Pd2Si (P-62m); r2SCAN; D_calc: 9.45 g/cm³; energy above the lowest-energy combination of other phases: -106 meV/atom; atomisation energy per atom: 4.97 eV atom⁻¹; density of states at the Fermi energy: 0.19 per eV per atom [experiment: density = 9.589 g/cm³ (Fe2P type, X-ray density)]
CdCN2 (R-3m); r2SCANh; calculated band gap Eg: 3.5 eV
Co(AsF6)F2 (P-1); r2SCAN+U; V/N: 13 Å^3/atom
FeThBr6 (P-1); r2SCAN+U; magnetization M: 0.0 μB per atom
KUF4 (P-6); r2SCAN; V/N: 15 Å^3/atom
MgNi2F9 (P1); r2SCAN+U (remark: the magnetic order is undecided); maximum atomic magnetic moment μ_max: 0.89 μ_B; magnetisation μ0M: 0.09 T; energy gain of the FM state over the most stable alternative spin configuration: 0.0 meV per magnetic atom
Na4Bi2HgO8 (P-1); r2SCAN; D_calc: 6.42 g/cm³; energy above the lowest-energy combination of other phases: 28 meV/atom; atomisation energy per atom: 3.40 eV atom⁻¹
Sc2Rh6B (Fm-3m); r2SCAN; bulk modulus B0: 215 GPa
KMn4O8 (C2/m); r2SCAN+U; D_calc: 3.40 g/cm³; energy above the lowest-energy combination of other phases: 30 meV/atom
ScMoTcRu (F-43m); r2SCAN; D_calc: 9.15 g/cm³; energy above the lowest-energy combination of other phases: 34 meV/atom; atomisation energy per atom: 5.84 eV atom⁻¹; density of states at the Fermi energy: 0.27 per eV per atom
layered perovskite K2MgF4; PBEsol, quasi-harmonic to first order; mean linear thermal expansivity at 300 K calculated with the PBEsol functional: 27.1 ppm/K; GGA-PBEsol mean Grüneisen coefficient at 300 K: 1.52; PBEsol temperature derivative of pressure at constant volume at 300 K: 3.76 MPa/K
MnCoSn (P4/nmm); a learned potential, on a structure that the potential relaxed and DFT didn't; V_MLIP (MLIP-relaxed geometry, not DFT-relaxed): 16.37 Å^3/atom; MLIP formation energy (MLIP-relaxed structure, no DFT relaxation): -0.088 eV atom⁻¹; ΔE_MLIP vs. competing phases (MLIP-relaxed, not DFT-relaxed): 74 meV/atom
CsRbZrI6 (F-43m); HSE06; calculated Eg (direct): 2.59 eV
TlAsO3 (P-31c); r2SCAN+rVV10; V/N: 16 Å^3/atom
double perovskite Sr2VMoO6; r2SCAN; formation enthalpy: -2.9 eV atom⁻¹
TbZrNiSb4 (Pmm2); r2SCAN (remark: 4f moments left out); magnetization M: 0.0 μB per atom
YbU2ON2 (I4/mmm); r2SCAN; formation enthalpy: -2.0 eV atom⁻¹
Rh2Pt3In6 (P4/mmm); PBE; elastic shear modulus: 19.1 GPa; Young's modulus E: 55 GPa
Mn4NCl5 (C2/m); r2SCAN+U+rVV10; formation enthalpy: -1.3 eV atom⁻¹
KCr2P2 (I4/mmm); r2SCAN+rVV10; V/N: 21 Å^3/atom
BaLa2Th2O8 (R-3m); r2SCAN; optical dielectric constant: 4.36; frequency of the lowest-lying optic mode at the zone centre: 53 cm^-1; highest Γ-point phonon frequency including LO–TO splitting: 568 cm^-1
RbTlO2 (R-3m); HSE06; calculated band gap Eg: 2.1 eV
Tl2MoBr4 (P4/mmm), element: Mo; PBEsol+U+V (U and V by linear response); fundamental gap from Hubbard-corrected PBEsol (PBEsol+U+V): 1.90 eV
FeB3O6 (R-3c); r2SCAN+U; D_calc: 2.78 g/cm³; energy above the lowest-energy combination of other phases: 66 meV/atom